Calculated properties

zinc-blende boron nitride, substitutional Mg impurity at the B site paired with H in an interstitial position, most stable configuration of each charge state | r2SCAN (remark: not checked against measurements) | transition level above valence band (0/-2) 4.10 eV | pressure coefficient of the transition level's height above the valence band (0/-2) 8 meV/GPa | pressure coefficient of the transition level's depth below the conduction band (0/-2) -5 meV/GPa
diamond cubic silicon, substitutional Au atom paired with a substitutional Ga atom, total magnetic moment 2 μB for q = 0 and 1 μB for q = -1 | r2SCAN (remark: the spin is unsure; this method missed its lab check) | transition level above valence band (0/-1) 0.50 eV | transition level below conduction band (0/-1) 0.28 eV
4H-silicon carbide, substitutional Ga impurity at the Si site paired with a C vacancy, most stable configuration of each charge state | DD-r2SCAN (remark: not checked against measurements) | transition level above valence band (+1/0) 2.18 eV | pressure coefficient of the transition level's height above the valence band (+1/0) 0 meV/GPa | pressure coefficient of the transition level's depth below the conduction band (+1/0) 3 meV/GPa
monoclinic zirconium dioxide in P2$_1$/c, substitutional As impurity at the O site, O site in a shell of 3 Zr, mean radius 2.09 Å, charge states +6 and +5 with net moments of 1 μB and 0 μB respectively, the +5 state being metastable | HSE06 (remark: it has rearranged away from the named sites; one charge is never the lowest (negative U); an unsure charge correction) | transition level above valence band (+6/+5) 1.08 eV | transition level below conduction band (+6/+5) 4.21 eV
HfZrO4 in P21, Bi on Hf's site, an ordered alloy | DD-RSH-CAM (remark: spin-orbit coupling matters here, and is left out; this method missed its lab check) | transition level above valence band (+1/-1) 2.66 eV | transition level below conduction band (+1/-1) 4.06 eV
oxygen interstitial in melt-quenched amorphous InGaZnO$_4$ (270 K/ps), at a site where it rests at charge 0 as a peroxide ion, with O bonded to Ga at 1.84 Å, Zn at 2.01 Å, and O bonded to In at 2.13 Å | HSE06 (relaxed in HSE06) (remark: a learned potential made the glass; not checked against measurements, and a related check on crystals missed; one site in one model) | transition level above valence band (0/-2) 1.25 eV
tetragonal BTO in P4mm, Pt in an interstitial position | G0W0@r2SCAN + r2SCAN relaxation energies (remark: the perfect host is probably unstable at 0 K; a lower state may be missing; spin-orbit coupling matters here, and is left out; less sure for a partly filled d or f shell; a charge may not be stable; the host's gap is unsure; not converged with the cell's size; not checked against measurements) | transition level above valence band (+3/+2) 0.21 eV
wurtzite beryllia, substitutional Se impurity at the O site | HSE06 (remark: the host's gap may be too narrow) | transition level above valence band (+4/+2) 0.81 eV | transition level below conduction band (+4/+2) 8.76 eV | transition level above valence band (+2/+1) 1.80 eV | transition level below conduction band (+2/+1) 7.77 eV | transition level above valence band (+1/0) 2.21 eV | transition level below conduction band (+1/0) 7.35 eV
zinc-blende gallium(III) phosphide, substitutional Pt impurity at the Ga site, total magnetic moment 1 μB for q = 0 and 0 μB for q = -1 | HSE06 (remark: the spin is unsure) | transition level above valence band (0/-1) 0.90 eV | transition level below conduction band (0/-1) 1.36 eV
adsorbed Hf atom (Hf_ad) on free-standing monolayer 1T-HfS$_2$ | HSE06 (remark: such values missed their lab check) | transition level above valence band (0/-1) 1.92 eV | transition level below conduction band (0/-1) 0.26 eV | transition level relative to the vacuum level (0/-1) -5.14 eV | transition level above valence band (-1/-2) 2.31 eV | transition level below conduction band (-1/-2) -0.13 eV | transition level relative to the vacuum level (-1/-2) -4.74 eV
an adatom of Re on free-standing monolayer 2H-WS2 | rev-vdW-DF2 (remark: the same atoms are lower as another defect; such values missed their lab check) | transition level above valence band (+1/0) 0.05 eV | transition level below conduction band (+1/0) 1.82 eV | transition level relative to the vacuum level (+1/0) -5.88 eV | transition level above valence band (0/-1) 1.41 eV | transition level below conduction band (0/-1) 0.46 eV | transition level relative to the vacuum level (0/-1) -4.52 eV
Pb2ZrTiO6 in R3m, Ag on Ti's site | HSE06 (remark: less sure for a partly filled d or f shell; a charge may not be stable; the host's gap is unsure) | transition level above valence band (0/-1) 0.42 eV | transition level below conduction band (0/-1) 3.50 eV | transition level above valence band (-1/-2) 1.08 eV | transition level below conduction band (-1/-2) 2.84 eV | transition level above valence band (-2/-3) 1.28 eV | transition level below conduction band (-2/-3) 2.63 eV